1. Hf1 O4 V1 (010) (space group C2/m), terminated by Hf1 O4 V1 over Hf1 O4 V1, from the bulk band edges: hybrid DFT (HSE06) E_vac − E_CBM 3.6 eV
2. B12 F12 K2 (010) (space group C2/c), terminated by 2 F over half a layer of K and 2 F: DFT (r2SCAN) filled surface-state level above Ev 0.17 eV, half the trace of the surface stress tensor (tensile positive) -0.1 N/m